Computed values

Crystal	Space group	Theory	Enthalpy of formation [eV/atom]
Cs2CaClI3	Immm	PET-OMat-S (machine-learned potential)	-1.90